Calculated properties

Formula	System	Theory	Remark	G_rel of the reactant complex (RC) at 25 °C, with the infinitely separated reactants set to zero [kJ/mol]	ΔG‡(TS1) vs. separated reactants (Si–O formation, 25 °C) [kJ/mol]	ΔG of the first intermediate (adduct) vs. separated reactants at 25 °C [kJ/mol]	G(TS2) − G(separated reactants) for the Si–Si bond-breaking step at 25 °C [kJ/mol]	Gibbs energy of the 2nd intermediate with respect to the infinitely separated reactants at 25 °C (bond ruptured, new group attached to the centre) [kJ/mol]	Free energy of the third activated complex (H transfer) relative to the sum of the individual reactant free energies at 25 °C [kJ/mol]
aqueous cleavage of the Si-Si bond of Si(SiH3)(NH2)(OH)-SiH3 (a cluster model of silicon with nitrogen) by OH⁻	1 M etchant, 3 more waters treated explicitly, associative channel	ωB97M-V/C-PCM//B3LYP-D4	this method missed its lab check	-6.5	37.9	6.4	7.3	-24.4	-14.6